{"compound": "BaAuGe", "space_group": "P-6m2", "method": "BEEF-vdW", "density of states within about 0.2 eV of the Fermi energy [states/eV per atom]": 0.817, "mean carrier speed at the Fermi energy [10⁵ m/s]": 3.653}
{"compound": "Y6GeTe3Se2(010) surface", "space_group": "C2/m", "system": "12.4 Å thick film", "method": "HSE06", "density of states within about 0.2 eV of the Fermi energy [states/eV per atom]": 0.480}
{"compound": "Ni6Ge2Si(10-10) surface", "space_group": "P-62m", "system": "11.1 Å thick film", "method": "HSE12s", "density of states within about 0.2 eV of the Fermi energy [states/eV per atom]": 0.285}
{"compound": "Sc5GeSe5(100) surface", "space_group": "C2/m", "system": "17.1 Å thick film", "method": "HSE03", "density of states within about 0.2 eV of the Fermi energy [states/eV per atom]": 0.311}
{"compound": "HfPdCu(110) surface", "space_group": "I4mm", "system": "7.1 Å thick film", "method": "PBEsol", "density of states within about 0.2 eV of the Fermi energy [states/eV per atom]": 0.660}
{"compound": "Ca3Y(100) surface", "space_group": "P4/nmm", "system": "9.4 Å thick film", "method": "PBEsol", "density of states within about 0.2 eV of the Fermi energy [states/eV per atom]": 1.546}
{"compound": "YbGa2Al2", "space_group": "I4/mmm", "method": "TM", "density of states within about 0.2 eV of the Fermi energy [states/eV per atom]": 0.296}
{"compound": "BaPd4B(001) surface", "space_group": "Pnma", "system": "17.9 Å thick film", "method": "v2-sregTM", "density of states within about 0.2 eV of the Fermi energy [states/eV per atom]": 0.294}
{"compound": "Mg3PtAu2(110) surface", "space_group": "P4/mmm", "system": "11.2 Å thick film", "method": "BLYP", "remark": "doubtful", "density of states within about 0.2 eV of the Fermi energy [states/eV per atom]": 0.349}
{"compound": "Pt4Pd3Sb", "space_group": "I4/mmm", "system": "(100) surface, 9.9 Å film", "method": "r2SCAN", "density of states within about 0.2 eV of the Fermi energy [states/eV per atom]": 0.993}
{"compound": "MgTi4Rh5(110) surface", "space_group": "P4/mmm", "system": "8.8 Å thick film", "method": "optB88-vdW", "density of states within about 0.2 eV of the Fermi energy [states/eV per atom]": 0.629}
{"compound": "FePdP", "space_group": "P4/nmm", "system": "(100) surface, 10.8 Å film", "method": "r2SCAN+rVV10", "density of states within about 0.2 eV of the Fermi energy [states/eV per atom]": 0.542, "spin polarization near the Fermi level [%]": -40.59, "largest single-site spin moment (m_max) [Bohr magnetons]": 2.477}
{"compound": "Ru2Co", "space_group": "P-3m1", "method": "r2SCAN", "density of states within about 0.2 eV of the Fermi energy [states/eV per atom]": 1.192, "mean carrier speed at the Fermi energy [10⁵ m/s]": 4.298, "spin polarization near the Fermi level [%]": -23.31, "largest single-site spin moment (m_max) [Bohr magnetons]": 1.975}
{"compound": "SrRuGa", "space_group": "P4/nmm", "method": "LDA", "density of states within about 0.2 eV of the Fermi energy [states/eV per atom]": 0.687}
{"compound": "Nb2RhCo2(100) surface", "space_group": "P4/mbm", "system": "10.1 Å thick film", "method": "HSE06", "density of states within about 0.2 eV of the Fermi energy [states/eV per atom]": 0.565}
{"compound": "Zr4TiZn", "space_group": "P4/mmm", "system": "(110) surface, 8.7 Å film", "method": "PBEsol", "density of states within about 0.2 eV of the Fermi energy [states/eV per atom]": 1.467}
{"compound": "Hf3RhS6", "space_group": "R-3", "system": "(11-20) surface, 6.1 Å film", "method": "HSE03", "density of states within about 0.2 eV of the Fermi energy [states/eV per atom]": 0.313}
{"compound": "Au6Cu5In", "system": "(001)-cut slab, around 13 Å thick, {110} surface in the parent cubic setting, substitutional Ni on the outermost Au sites", "method": "HSE06", "density of states within about 0.2 eV of the Fermi energy [states/eV per atom]": 0.305}
{"compound": "InGa3N3As", "space_group": "Cm", "method": "optB88-vdW", "density of states within about 0.2 eV of the Fermi energy [states/eV per atom]": 0.064}
{"compound": "A15 W", "method": "HSE06", "remark": "doubtful", "density of states within about 0.2 eV of the Fermi energy [states/eV per atom]": 0.239}
{"compound": "Ni3Al(100) surface", "space_group": "Pmmn", "system": "8.1 Å thick film", "method": "r2SCAN+rVV10", "density of states within about 0.2 eV of the Fermi energy [states/eV per atom]": 1.328}
{"compound": "BaRh2Zn", "space_group": "R-3m", "method": "r2SCAN+SOC", "density of states within about 0.2 eV of the Fermi energy [states/eV per atom]": 0.601, "mean carrier speed at the Fermi energy [10⁵ m/s]": 2.437}
{"compound": "Ti2Mo3(100) surface", "space_group": "C2/m", "system": "6.3 Å thick film", "method": "PBEsol", "density of states within about 0.2 eV of the Fermi energy [states/eV per atom]": 1.285}
{"compound": "YAu4Zn3(10-10) surface", "space_group": "R-3m", "system": "5.1 Å thick film", "method": "PBEsol", "density of states within about 0.2 eV of the Fermi energy [states/eV per atom]": 0.480}
{"compound": "Ti2Au2C(10-11) surface", "space_group": "R-3m", "system": "10.5 Å thick film", "method": "AM05", "density of states within about 0.2 eV of the Fermi energy [states/eV per atom]": 0.557}
{"compound": "MgIrGe(001) surface", "space_group": "P4/nmm", "system": "12.3 Å thick film", "method": "PBEsol", "density of states within about 0.2 eV of the Fermi energy [states/eV per atom]": 0.434}
{"compound": "Sc5SnTe5", "space_group": "C2/m", "system": "(100) surface, 12.2 Å film", "method": "r2SCAN+SOC", "density of states within about 0.2 eV of the Fermi energy [states/eV per atom]": 0.418}
{"compound": "RhPt2B(100) surface", "space_group": "Pmmn", "system": "4.2 Å thick film", "method": "HSE06", "density of states within about 0.2 eV of the Fermi energy [states/eV per atom]": 0.562}
{"compound": "Pt4Zn3Ga", "space_group": "I4/mmm", "method": "PBEsol", "density of states within about 0.2 eV of the Fermi energy [states/eV per atom]": 0.207, "Voigt–Reuss–Hill shear modulus [GPa]": 75.19, "polycrystalline Young's modulus (Hill) [GPa]": 200.9, "C11 [GPa]": 287.0, "C12 [GPa]": 173.0, "C13 [GPa]": 164.5}
{"compound": "IrPtGe2(010) surface", "space_group": "P2_1/m", "system": "3.7 Å thick film", "method": "v2-sregTM", "density of states within about 0.2 eV of the Fermi energy [states/eV per atom]": 0.626}
{"compound": "Mg2LaPd", "space_group": "Cmcm", "method": "optB88-vdW", "density of states within about 0.2 eV of the Fermi energy [states/eV per atom]": 0.576}
{"compound": "Ti3CuGa3(100) surface", "space_group": "C2/m", "system": "9.8 Å thick film", "method": "LDA", "density of states within about 0.2 eV of the Fermi energy [states/eV per atom]": 0.990}